DFT results

r2SCAN predicts that monoclinic Hf6Y5La2N15 (Cm) has a total magnetic moment per atom of 0.00 μ_B/atom. r2SCAN+rVV10 predicts that monoclinic ordered Cs0.5Rb0.5Hf2Zr2N5 (P2/m) has a shear modulus of 99 GPa and a tensile modulus of 249 GPa. As measured, ZrSi (phase not stated) has a density of 5.5 g/cm³. r2SCAN gives cubic ZrSi (P213) a D_calc of 5.27 g cm⁻³, a formation energy with respect to competing phases of 502 meV/atom, a cohesive energy per atom of 5.66 eV atom⁻¹ and a N(EF) of 0.77 per eV per atom. HSE06 gives SiSeS (P21/c) a theoretical minimum direct energy gap of 3.59 eV.